DFT results

AlB2-type HfB2 [P6/mmm] was studied in r2SCAN, where its theoretical Eg equals 0.00 eV. In experiments on it, the band gap is 0 eV (a metal, no gap).